Simulation summary

Crystal; Space group; System; Functional; Remark; Result
Ti2Co2SnTe; I-42d; (110) face, non-spin-polarized; r2SCAN+rVV10; -; ionisation energy 4.36 eV
Ca4ZnSi7; P-6m2; -; DFT (r2SCAN); -; "mass per unit volume 2.85 g/cc; energy relative to competing phases 40 meV atom⁻¹; energy of cohesion 3.96 eV per atom; total DOS at the Fermi energy 0.42 per eV per atom"
ZnSiO3 ilmenite; -; -; Boltzmann equation in r2SCAN; -; "coherence fraction κ_C/(κ_P + κ_C) at 300 K from r2SCAN BTE calculations 3.59 %; lattice thermal conductivity anisotropy ratio κ_max/κ_min at 300 K (BTE, r2SCAN) 1.72; minimum over directions of the lattice thermal conductivity κ_l at 300 K from r2SCAN Boltzmann transport 8.47 W/m·K; mean ratio of phonon line width to phonon frequency at 300 K (DFT-BTE, r2SCAN) 1.39 %; κ_l,avg at T = 300 K (r²SCAN) 12.6 W/m·K"
SrBe4ZrO7; P63mc; -; DFT (r2SCAN); -; "r²SCAN fraction of the positive part of CTE(300 K) compensated by modes with γ_i < 0 1 %; fully quasi-harmonic mean linear thermal expansivity at T = 300 K computed with r2SCAN 6.1 ppm/K"
La3CI6; P-1; -; DFT (r2SCAN); -; ΔE_f -1.54 eV per atom
Hf2ZrB4N; R-3m; (01-15) face; DFT (r2SCAN); -; WF 3.48 eV
BeGa2GeN4; P-42m; -; hybrid DFT (HSE06); -; theoretical direct band gap 3.81 eV
LaCuO3; R-3c; (10-17) face; DFT (r2SCAN); may be polar; surface energy per unit area 1.40 J/m²
InSbSi2Te6; R3; -; r2SCAN+rVV10; -; "shear elastic modulus 14 GPa; Young modulus 36 GPa"
TmTa5B12; P2/m; -; DFT (r2SCAN); -; mean atomic volume 9.4 Å³/atom
LiBa2C3F; P4/mbm; -; DFT (r2SCAN); -; net spin moment 0.00 μB per atom
MgZn2As2; P-3m1; temperature: 300, bands: hse06, carriers: electrons, doping: 19; AMSET without the carriers' screening of phonons (r2SCAN's bands fitted to HSE06's, with spin-orbit coupling); -; "Seebeck coefficient calculated with AMSET at 300 K and an electron concentration of 10¹⁹ cm⁻³ -221 μV K⁻¹; maximum n-type power factor at 300 K (AMSET) 22.2 μW/(cm K²); (S²σ)_max along the best-performing axis (n-type, T = 300 K, AMSET) 23.3 μW/(cm K²); thermoelectric power factor (PF) anisotropy ratio, best/worst axis, with electron doping optimised for the best axis (AMSET, T = 300 K) 1.1; maximum n-type thermoelectric figure of merit at 300 K for an assumed κ_L 0.46"
Lu4Zr3O12; P-1; (20-1) face; DFT (r2SCAN); -; surface energy per unit area 1.25 J/m²
Hf2Ni2AlAs; I-42d; -; DFT (r2SCAN); -; "mass per unit volume 9.56 g/cc; energy relative to competing phases 56 meV atom⁻¹; energy of cohesion 5.51 eV per atom"
BeGa2O4; Pnma; -; DFT (r2SCAN); -; "mass per unit volume 5.36 g/cc; energy relative to competing phases 70 meV atom⁻¹; energy of cohesion 5.25 eV per atom"
YIrH6; F-43m; -; DFT (r2SCAN); -; "shear elastic modulus 31 GPa; Young modulus 81 GPa"
Li3B5O8(OH)2; P4_12_12; -; DFT (r2SCAN); -; net spin moment 0.00 μB per atom
Ti4V5MnFe14Si8; F-43m; -; DFT (r2SCAN); -; mean atomic volume 11.3 Å³/atom
ZrH3; R3m; -; DFT (r2SCAN); -; "mass per unit volume 4.92 g/cc; energy relative to competing phases 140 meV atom⁻¹; energy of cohesion 3.50 eV per atom; total DOS at the Fermi energy 0.29 per eV per atom"
LaPtRh2O6; Cmmm; -; DFT (r2SCAN); -; ΔE_f -1.55 eV per atom
Zn3HfTi2N6; P3m1; (01-16) face; DFT-PBEsol; -; surface energy per unit area 1.31 J/m²
La3Lu5Pd4; P4/mmm; -; DFT (r2SCAN); -; mean atomic volume 24.8 Å³/atom
CuHgZnGaTe4; I-4; -; hybrid DFT (HSE06); -; net spin moment 0.00 μB per atom
SrNi2As; R-3m; (0001) surface, no spin; DFT-PBEsol; -; surface energy per unit area 1.01 J/m²